Computed values

- amorphous In-Ga-Zn oxide (In:Ga:Zn = 1:3:6), Ga atom (bonded to 5 O; 3.40 Å from the defect) at interstitial H (charge -1; as H on metal; nearest metals Zn at 1.6 Å, Ga at 2.4 Å, Zn at 2.8 Å, Zn at 2.9 Å and Zn at 3.0 Å): LAK on r2SCAN geometries (remark: such values missed their lab check; a learned potential made the glass; usually not the lowest form at this charge) C_Q(⁷¹Ga) 18.8 MHz